DFT results

*CH3CH2OH → *CH3CHOH + *H on Mo(110) predosed with bromine to 5.3 atoms nm⁻², simulation cell of 1.12 nm² in the surface plane | optB88-vdW//rev-vdW-DF2 (remark: not checked against measurements; the layer rearranges into a higher form than its reference, and a lower one may exist) | surface reaction energy ΔE, each adsorbate in its own cell: 0.19 eV
Ru(0001) (clean surface), reaction [S]* + HfCp(NMe2)3 → NMe2* + [S]Hf(C5H5)(NMe2)2* (HfCp(NMe2)3 = (cyclopentadienyl)tris(dimethylamido)hafnium) at a full inhibitor layer of benzenethiol (bound by PhSH → C6H5* + S* + ½ H2; 1.9 per nm²), lateral cell area: 1.57 nm² | r2SCAN+rVV10 (remark: not checked against measurements) | reaction energy from the separated reactants to the adsorbed products: -0.09 eV | reaction energy to the fully separated products, referenced to the separated reactants: 4.17 eV